Simulation summary

| crystal | space group | case | theory | remark | result |
|---|---|---|---|---|---|
| the reaction CCH2CH2CHCCH2CHC* → CCH2CH2CCCH2CHC* + H* on Ir(211) | - | - | optB88-vdW//rev-vdW-DF2 | the same calculation in rev-vdW-DF2 missed its lab check | energy barrier for the surface reaction from the adsorbed initial state 1.18 eV |
| aqueous exchange reaction with reactants H₃PO₄ + Ti(OH)₃(NHTi(OH)₃) and products Ti(OH)₃(OP(O)(OH)₂) + Ti(OH)₃(NH₂) | - | purely implicit solvation in pure water, undissociated molecules at 1 M | ωB97M-V/SMD//B3LYP-D4 | checked against only a few measurements | ΔG of reaction (25 °C) -87.3 kJ/mol; ΔE_rxn (electronic) -85.7 kJ/mol |
| unmodified molybdenum (110) | - | ordered monolayer of the carboxylic acid C3H6O2 (R-COOH → RCOO* + ½ H2, R = ethyl), coverage 4.77 molecules nm⁻², 1 per surface cell | r2SCAN+rVV10 on rev-vdW-DF2 geometries | not checked against measurements; a carboxylate has bent over, and binds through its carbon too | ΔE_rxn per molecule (vs uncoated surface + gas, negative if favourable) -2.53 eV |
| the aqueous oxidation of the Si-Ge bond of SiHF2-GeH3 (a cluster model of SiGe) by peracetic acid | - | 3 further explicit waters, etchant at 1 mol/L, multistep oxidation | LC-ωPBE-D3(BJ)/SMD//B3LYP-D4 | this method missed its lab check; ωB97M-V's barriers for Ge and SiGe are far above those from measured etch rates | Gibbs energy of activation at 25 °C taken as the largest increase from the reactants or any preceding minimum 64.1 kJ/mol; base-10 logarithm of the per-bond Eyring rate in s⁻¹ at 25 °C and an etchant concentration of 1 mol L⁻¹ 1.6 |
| CH₃O adsorbed on Ru(101̄1) | - | surface cell area 0.93 nm² | optB88-vdW//rev-vdW-DF2 | - | adlayer formation energy per adsorbate at 1.1 nm⁻², from CH₄(g), H₂O(g) and H₂(g) 0.01 eV; adlayer formation energy per adsorbate at 3.2 nm⁻², from CH₄(g), H₂O(g) and H₂(g) 0.18 eV; adlayer formation energy per adsorbate at 4.3 nm⁻², from CH₄(g), H₂O(g) and H₂(g) 0.23 eV; adlayer formation energy per adsorbate at 6.5 nm⁻², from CH₄(g), H₂O(g) and H₂(g) 0.27 eV; adlayer formation energy per adsorbate at 7.6 nm⁻², from CH₄(g), H₂O(g) and H₂(g) 0.33 eV; adlayer formation energy per adsorbate at 8.6 nm⁻², from CH₄(g), H₂O(g) and H₂(g) 0.41 eV |
| free-standing (001) slab of polar orthorhombic (Pca21) HfO₂ with 12 cation layers | - | P_s along c, 1 × (F⁻ adsorbed on the + face, F replacing O on the − face) per cell of area 26 Å² | r2SCAN+rVV10 | the same calculation in HSE06 missed its lab check; the k-mesh can miss a band edge | ionization energy from the bulk VBM at the positive polar surface 7.00 eV; ionization energy from the bulk VBM at the negative polar surface 7.38 eV |
| TaSi2 | P6222 | Ge migration by the vacancy mechanism, on Si's site, paired with a vacancy of Si | r2SCAN | this method missed its lab check | Q at fixed vacancy concentration 0.68 eV |
| otherwise H-covered 4H-SiC(0001) | - | band of the Si-H stretch of SiH bonded to three C (one mode per cell) at the reacting site before the step Cl* + H* → HCl(g) (at two neighbouring top atoms (Si-Cl and Si-H)), 1.0 nm² cell | rev-vdW-DF2 | - | mean internuclear distance r of the bonds taking part in the stretch 1.499 angstrom |
| hexafluorobutadiene adsorbed on bare monoclinic ZrO2(-111) | - | coverage 0.75 per nm², reacted: split into C4F4 (on O and Zr) and 2 × F (on Zr), 2 C-F bonds opened | ωB97M-V//r2SCAN+rVV10 | not checked against measurements; other products may be lower | ΔE_ads, reactive, from the gas phase (exothermic < 0) -4.21 eV |
| single Pt adatom on free-standing graphene with a divacancy whose reconstruction gives three five-membered and three seven-membered rings | - | as adsorbed | r2SCAN+rVV10 | the spin state depends on the k-mesh | Hirshfeld moment on Pt 0.21 μB; total spin moment of the cell 0.95 μB |
| deprotonation of [MoOF(OH)₂(H₂O)₂] in water to give [MoOF(OH)₃]⁻, H₂O and H⁺ | - | - | ωB97M-V/SMD//B3LYP-D4 with no outer waters and a literature proton hydration energy | this method missed its lab check; the method's mean absolute error on like measurements is 4.1 log units | pKa value at 25 °C -0.6; standard Gibbs free energy change for the reaction at 25 °C -3.3 kJ/mol |
| am-SiO₂ with a surface concentration of 4.1 Si-CH₃ moieties per nm² | - | Cl atom (bonded to Si of the surface) of reacted HfCl4 (split into Cl3Hf (on O) and Cl (on Si)), 0.69 nm⁻² coverage | r2SCAN ΔSCF on r2SCAN+rVV10 geometries | not checked against measurements; one small patch, and a learned potential made the glass; other products may be lower | Cl 2p3/2 core-level shift (CLS) from the line of Cl bound to Hf in gas-phase HfCl₄ -1.42 eV; Cl 2p3/2 XPS shift due to initial-state effects, relative to Hf-bound Cl in HfCl₄ vapor -0.93 eV; Cl 2p3/2 final-state shift (screening part only) vs. Hf-bonded Cl in HfCl₄(g) -0.49 eV |
| polar orthorhombic (Pca21) ZrO2 with Y on 3.12% of the cation sites, Sc on 3.12% of the cation sites and compensating vacancies on 1.56% of the O sites | - | stress-free, one quasi-random Zr30YScO63 cell, uniform polarization reversal through the tetragonal structure | r2SCAN | not checked against measurements | ferroelectric switching barrier 31.4 meV per formula unit; reaction energy of polarization switching, E_final − E_initial, without dopant rearrangement 8.1 meV per formula unit; ferroelectric polarization P_s along c, half of the total reversal 2P_s 47.4 μC/cm2 |
| ferromagnetic Ni(100) slab with one Cl-for-Ni substitution 5.2 Å below the surface | - | - | r2SCAN+rVV10 on rescaled rev-vdW-DF2 geometries | the same calculation in rev-vdW-DF2 missed its lab check on pure metals | ΔE_sub for μ(Cl) = E(HCl gas) − ½ E(H₂ gas) and μ(Ni) = E(FM solid Ni) 3.22 eV |
| a single Co adatom on two layers of pseudomorphic Co on Cu(111) | - | - | PBEsol | the added element's arrangement is assumed | closest Co separation at the diffusion saddle point (lowest-barrier hop) 2.17 angstrom; height above the topmost atom of the clean surface at the saddle point of the lowest-barrier hop 1.63 angstrom; Bader charge at the transition state of the lowest-barrier hop 0.06 e; magnitude of the Hirshfeld atomic spin population N↑ − N↓ of the adatom at the easiest hop's saddle point 2.13 μB |
| CHNH on Co/Si-terminated CoSi(100) | - | - | rev-vdW-DF2 | - | net Bader charge of the adsorbate -0.66 e; ΔΦ_ads at an area of 1.17 nm² per adsorbate -0.53 eV; largest harmonic frequency of the adsorbed species 3366 cm-1 |
| dissociation of an isolated TiFCl molecule into TiF and Cl⁻ upon capture of a free electron | - | - | B2GP-PLYP-D3(BJ)//ωB97X-D3(BJ) | not checked against measurements | thermodynamic threshold energy at 0 K 1.49 eV |
| diamond-cubic Ge | Fd-3m | interstitial Mg, in the lowest form on its migration path | r2SCAN | this method missed its lab check | one third of the trace of the isotropic elastic dipole tensor, Tr(P)/3, in the +2 charge state with the Fermi energy at the valence-band edge (positive if the defect expands the lattice) 8.9 eV |
| rock-salt AlN co-doped with 16.7 at.% Mg and 8.33 at.% V (cation basis) | - | stress-free, Al₃₆Mg₈V₄N₄₈ SQS supercell, one configuration | r2SCAN | the same calculation in r2SCAN+rVV10 missed its lab check | energy referenced to the wurtzite polymorph 239.9 meV per formula unit |
| LuZn2 | Imma | r2SCAN structure, axes a < b < c | LAK + Boltzmann transport with a constant mean free path | the same calculation in r2SCAN missed its lab check | low-field ordinary Hall constant at 295 K for a field applied along the a direction (positive if hole-like) -1.94 ×10⁻¹⁰ m³/C; ordinary Hall effect (OHE) coefficient in a weak b-axis magnetic field at 295 K (negative for electrons) 3.68 ×10⁻¹⁰ m³/C; low-field ordinary Hall coefficient R_H at 295 K for B ∥ c 1.76 ×10⁻¹⁰ m³/C; direction-averaged ordinary low-field Hall coefficient R_H at 295 K (negative for electrons) 1.17 ×10⁻¹⁰ m³/C |
| gas-phase dissociative ionization e⁻ + SiCl2(SMe2) → SiCl(SMe2) + Cl⁺ + 2 e⁻ | - | - | CCSD(T)//ωB97X-D3(BJ) | not checked against measurements | thermodynamic threshold energy at 0 K 17.15 eV |
| free-standing monolayer ZrNCl (β) | - | - | HSE06 | such values missed their lab check | absolute valence band edge energy on the vacuum scale -7.43 eV |
| a shorted capacitor of wurtzite Al0.67Sc0.33N (0001) between Pt(111) electrodes | - | 8 cation planes thick, ordered alloy with zigzag chains of the rarer cation, fcc Pt strained to fit the film, abrupt single-domain model, with 1/3 N removed for each outermost cation at its top interface, polarized away from the top interface | PBEsol on r2SCAN+rVV10 geometries | the same calculation in HSE06 missed its lab check | E_C − E_F at the interface that the polarisation points away from 1.34 eV; electron barrier Φ_e at the interface with positive bound polarization charge 1.89 eV; hole barrier Φ_h at the interface with negative bound polarization charge 1.53 eV; hole SBH at the interface on the head side of the polarization vector 0.99 eV |
| Ge-Ge scission by NH₂O⁻(aq) (Ge model cluster: GeH₂(GeH₃)-GeH₃) | - | with 3 extra water molecules treated explicitly, 1 mol L⁻¹ etchant, direct pathway involving no adduct | PBE0-D3(BJ)/SMD//B3LYP-D4 | this method missed its lab check; the change with temperature is unreliable; ωB97M-V's barriers for Ge and SiGe are far above those from measured etch rates | base-10 logarithm of the per-bond Eyring rate in s⁻¹ at 80 °C and an etchant concentration of 1 mol L⁻¹ -6.5 |
| Si (elemental silicon) | - | tungsten interstitial, at the chemical-potential limit giving the lowest formation energy, Δμ(W) = -0.93 eV (elemental reference) | r2SCAN with HSE06 band edges | a lower state may be missing; the defect may not keep this charge in a larger cell; not checked against measurements | defect formation energy ΔH_D,q (q = -2, E_F = E_V) 7.25 eV |
| gaseous TaCl5(AsH3) | - | name: (arsine)pentachlorotantalum | ωB97M-V//ωB97X-D3(BJ) | - | energy of the optimised anion relative to the vertically formed anion -0.37 eV |
| the gas-phase ion-pair formation e⁻ + Hf(NH2)2(NMe2) → Hf(NH2)(NMe2)⁺ + NH2⁻ + e⁻ | - | - | ωB97M-V//ωB97X-D3(BJ) | not checked against measurements | thermodynamic threshold energy at 0 K 9.70 eV |
| wet-etch step in which HF in water breaks the Si-Ge bond of the SiGe cluster model SiH(GeH₃)(OH)-GeH₃ | - | associative attack at 1 molar etchant, with 3 more water molecules included explicitly | r2SCAN-D4/SMD//B3LYP-D4 | this method missed its lab check; the change with temperature is unreliable; ωB97M-V's barriers for Ge and SiGe are far above those from measured etch rates | base-10 logarithm of the per-bond Eyring rate in s⁻¹ at 80 °C and an etchant concentration of 1 mol L⁻¹ 1.6 |
| a-Si₃N₄ surface bearing 4.3 NH₂ groups and 4.3 NH groups per nm² | - | reaction N-H* + HfCl4 → N-HfCl3* + HCl at a full inhibitor layer of butanoic acid (bound by nPrCOOH + NH2* → C4H7O2* + NH3; 4.3 per nm²), lateral cell area 1.16 nm², under 10 Pa of gas | transition-state theory on HSE06-D3(BJ)//r2SCAN+rVV10 | not checked against measurements; from a constrained structure, not a true saddle; its edge-sharing tetrahedra may be unusually reactive; one patch of a glass that a learned potential made; the slab has a lower form; the true top may be higher; with estimated vibrations | Arrhenius activation energy at 250 °C, relative to the adsorbed state 1.48 eV; log10 of the rate constant from the adsorbed state in s⁻¹ at 250 °C -1.1; log10 of the reaction probability at 250 °C -7.1 |
| the gas-phase ion-pair formation e⁻ + Cu(PF3) → Cu⁺ + PF3⁻ + e⁻ | - | - | ωB97M-V//ωB97X-D3(BJ) | not checked against measurements | thermodynamic threshold energy at 0 K 8.31 eV |
| AlBr₂Cl* on Al-terminated Al₃Ti(110) | - | - | detailed balance with unit sticking on RPBE//rev-vdW-DF2 | the same calculation in rev-vdW-DF2 missed its lab check on binding energies | log10 k_des(200 °C) in s⁻¹ 4.5; log10 k_des(300 °C) in s⁻¹ 6.7; log10 k_des(400 °C) in s⁻¹ 8.1 |
| Mg at the coincidence interface of Rh(111) with Ti-terminated TiN(111) | - | one solute atom per 1.00 nm², matched at 16:13 surface cells, rotated by 13.9°, TiN strained by -0.4% and -0.4% | PBEsol | the same calculation in r2SCAN missed its lab check; an idealized interface, with no sites tried inside the TiN; the conductor would break within itself first | Δ(2γ_int) per solute atom in the Rice-Wang model, solute on the TiN fracture surface (negative = embrittling) 0.43 eV |